Nb9AsO25 (P4/n), +3% [110] uniaxial strain; HSE; c lattice constant: 3.781 Å; crystal density: 4.563 g/cm^3; mean nearest-neighbor separation: 1.822 Å; shortest Nb–neighbor distance in the first coordination shell: 1.763 Å; d_max from Nb to its first coordination shell: 2.419 Å; mean lateral strain ε_lat: -0.681 %
NbZn2Ge (P4/mmm); GGA-PBEsol; volume: 15.0 A^3/atom
BaIn4Sb2 (C2/m), [001], [010] shear strain component = +2.25%; mBEEF; average DOS within approximately ±0.2 eV of the Fermi level: 0.282 states/eV per atom
Eu2BiSb2 (Immm), +1% [010] uniaxial strain; r²SCAN; magnetic moment: 2.72 Bohr magnetons per atom
Ca2CrO3Br (P4/nmm); r2SCAN+D3(BJ) (remark: not the ground state); E_f: -2.82 eV/atom
Li3NbS2Se2 (Cmm2); GGA-PBEsol; volume: 28.7 A^3/atom
Au2ClF3 (C2), [001], [010] shear strain component = +3.6%; HSE06+D3(BJ); calculated lowest direct band-gap energy E_dir: 0.696 eV
BaAl2TiO6 (P4/mmm); GGA-PBEsol; volume: 10.2 A^3/atom